Computed values

Rb2BaP2O6 (C2/m); r2SCAN; density of states effective mass for electrons: 0.73 m₀; conduction band effective density of states Nc at 300 K: 1.6e+19 cm^-3; energy separation between the two lowest conduction bands: 0.85 eV; effective mass of holes: 1.9 m₀; valence band DOS mass: 2.9 m₀; valence-band effective DOS at 300 K: 1.2e+20 cm^-3
KGaTe3 (P1); r²SCAN+rVV10; density of states effective mass for electrons: 3.2 m₀; conduction band effective density of states Nc at 300 K: 1.4e+20 cm^-3; energy separation between the two lowest conduction bands: 0.39 eV; effective mass of holes: 2.1 m₀; valence band DOS mass: 3.8 m₀; valence-band effective DOS at 300 K: 1.8e+20 cm^-3
Li2SrSe2 (P-3m1); r2SCAN; density of states effective mass for electrons: 2.7 m₀; conduction band effective density of states Nc at 300 K: 1.1e+20 cm^-3; energy separation between the two lowest conduction bands: 1.18 eV; effective mass of holes: 0.93 m₀; valence band DOS mass: 1.8 m₀; valence-band effective DOS at 300 K: 5.8e+19 cm^-3
C7H13BF3N (P2_1/m); r²SCAN+rVV10; density of states effective mass for electrons: 0.86 m₀; conduction band effective density of states Nc at 300 K: 2e+19 cm^-3; energy separation between the two lowest conduction bands: 0.54 eV; effective mass of holes: 8.6 m₀; valence band DOS mass: 13 m₀; valence-band effective DOS at 300 K: 1.2e+21 cm^-3
BaHoCo4O7 (Cmc21); r²SCAN+U; density of states effective mass for electrons: 9.3 m₀; conduction band effective density of states Nc at 300 K: 7.1e+20 cm^-3; CB1–CB2 separation within the CBM spin channel: 0.00 eV; effective mass of holes: 4.4 m₀; valence band DOS mass: 7.1 m₀; valence-band effective DOS at 300 K: 4.7e+20 cm^-3
CrSnSe3 (R-3); r²SCAN+rVV10; density of states effective mass for electrons: 1.1 m₀; conduction band effective density of states Nc at 300 K: 2.9e+19 cm^-3; CB1–CB2 separation within the CBM spin channel: 0.71 eV; spin splitting between the conduction band edges: 0.19 eV; effective mass of holes: 1.1 m₀; valence band DOS mass: 0.80 m₀
Li4DyHo3S8 (R-3m); r2SCAN; density of states effective mass for electrons: 1.1 m₀; conduction band effective density of states Nc at 300 K: 3e+19 cm^-3; energy separation between the two lowest conduction bands: 0.00 eV; effective mass of holes: 0.96 m₀; valence band DOS mass: 2.8 m₀; valence-band effective DOS at 300 K: 1.1e+20 cm^-3
Rb2TlCaBr5 (P4/mmm); r²SCAN+rVV10; density of states effective mass for electrons: 2.1 m₀; conduction band effective density of states Nc at 300 K: 7.8e+19 cm^-3; energy separation between the two lowest conduction bands: 0.99 eV; effective mass of holes: 1.4 m₀; valence band DOS mass: 2.0 m₀; valence-band effective DOS at 300 K: 7.2e+19 cm^-3
C6H20CoN2O12 (P-1); r²SCAN+U+rVV10; density of states effective mass for electrons: 16 m₀; conduction band effective density of states Nc at 300 K: 1.5e+21 cm^-3; CB1–CB2 separation within the CBM spin channel: 0.67 eV; spin splitting between the conduction band edges: 0.67 eV; effective mass of holes: 35 m₀; valence band DOS mass: 19 m₀
TlLa3O6 (Cmc21); r2SCAN; density of states effective mass for electrons: 0.72 m₀; conduction band effective density of states Nc at 300 K: 1.5e+19 cm^-3; energy separation between the two lowest conduction bands: 1.53 eV; effective mass of holes: 4.3 m₀; valence band DOS mass: 6.8 m₀; valence-band effective DOS at 300 K: 4.5e+20 cm^-3
Rb4OBr2 (I4/mmm); r²SCAN+rVV10; density of states effective mass for electrons: 0.41 m₀; conduction band effective density of states Nc at 300 K: 6.5e+18 cm^-3; energy separation between the two lowest conduction bands: 1.59 eV; effective mass of holes: 1.4 m₀; valence band DOS mass: 5.9 m₀; valence-band effective DOS at 300 K: 3.6e+20 cm^-3
K3Ta(O2)4 (I-42m); r2SCAN; density of states effective mass for electrons: 2.9 m₀; conduction band effective density of states Nc at 300 K: 1.2e+20 cm^-3; energy separation between the two lowest conduction bands: 0.08 eV; effective mass of holes: 5.4 m₀; valence band DOS mass: 7.7 m₀; valence-band effective DOS at 300 K: 5.3e+20 cm^-3
PbCo(SeO4)2 (C2/m); r²SCAN+U; density of states effective mass for electrons: 0.65 m₀; conduction band effective density of states Nc at 300 K: 1.3e+19 cm^-3; CB1–CB2 separation within the CBM spin channel: 0.20 eV; effective mass of holes: 10 m₀; valence band DOS mass: 13 m₀; valence-band effective DOS at 300 K: 1.2e+21 cm^-3
Na3Nd3ZrSe8 (R-3m); r²SCAN+rVV10; density of states effective mass for electrons: 0.69 m₀; conduction band effective density of states Nc at 300 K: 1.4e+19 cm^-3; energy separation between the two lowest conduction bands: 0.15 eV; effective mass of holes: 0.94 m₀; valence band DOS mass: 2.2 m₀; valence-band effective DOS at 300 K: 8.3e+19 cm^-3
DyCo(CN)6·4H2O (Cmcm); r²SCAN+rVV10; density of states effective mass for electrons: 10 m₀; conduction band effective density of states Nc at 300 K: 8.3e+20 cm^-3; energy separation between the two lowest conduction bands: 0.00 eV; effective mass of holes: 4.1 m₀; valence band DOS mass: 6.8 m₀; valence-band effective DOS at 300 K: 4.4e+20 cm^-3
LiTlSm2S4 (Cmcm); r²SCAN+rVV10; density of states effective mass for electrons: 0.95 m₀; conduction band effective density of states Nc at 300 K: 2.3e+19 cm^-3; energy separation between the two lowest conduction bands: 0.00 eV; effective mass of holes: 0.92 m₀; valence band DOS mass: 1.1 m₀; valence-band effective DOS at 300 K: 2.7e+19 cm^-3